DFT results

We ran PET-OMat-S+D3(BJ) (machine-learned potential) on Sc₄AlInN₆ in Cmmm (remark: doubtful: the cell and its end members may not have kept one structure) and found that its energy relative to the composition-weighted average of Sc₂InN₃ and Sc₂AlN₃ in their I4/mmm forms is 20.47 meV atom⁻¹.